Simulation summary

According to PBEsol, O₅SiW (space group I4mm) has a formation energy of -2.26 eV per atom.